Calculated properties

Crystal  System  Method  Remark  Result
amorphous In-Ga-Zn-O (In:Ga:Zn = 1:3:2)  O atom (bonded to 2 Ga and 2 Zn; to 2 Ga and 1 Zn without the defect; 3.23 Å from the defect) at an O vacancy holding two H (charge 0; as two H on metals; the missing O was bonded to 1 Ga and 3 Zn; nearest metals Zn at 1.7 Å, Zn at 2.0 Å, Ga at 2.3 Å, Zn at 2.9 Å and Ga at 3.2 Å)  HSE06 on r2SCAN geometries  such values missed their lab check; a learned potential made the glass  quadrupole coupling C_Q of ¹⁷O 3.76 MHz
InGaZnO4 with an amorphous structure  O atom (bonded to 1 Ga and 3 Zn; 3.75 Å from the defect) at an O vacancy with one H 2.7 Å away (charge -1; as H on metal; the missing O was bonded to 1 In and 3 Zn; the metals nearest to the vacant site are In at 1.4 Å, Zn at 2.2 Å, Zn at 2.4 Å, Zn at 3.0 Å and In at 3.2 Å)  r2SCAN  not checked against measurements; a learned potential made the glass; metals trap two of the electrons, and in HSE06 such forms are almost never as stable as charge +1; includes a lasting rearrangement of the glass; without the cell's charged background, about 0.2 eV higher per unit of positive charge; with the core hole its sign may differ  initial-state O 1s binding-energy shift (relative to its element's mean in the defect-free film) 0.48 eV; initial-state O 1s binding-energy shift (relative to the same atom without the defect) 0.03 eV